First-principles data

formula	case	method	remark	adsorption energy, defined as E(adsorbate/surface) − E(surface) − E(free adsorbate) [eV]
Zr(NMe2)4 adsorbed on α-cristobalite SiO2(101) with 4.9 single silanols per nm²	non-dissociative adsorption, θ = 0.61 nm⁻²	HSE06-D3//r²SCAN+rVV10	the same calculation in r2SCAN+rVV10 missed its lab check; at best metastable, as a reacted form is lower in r2SCAN+rVV10	-1.22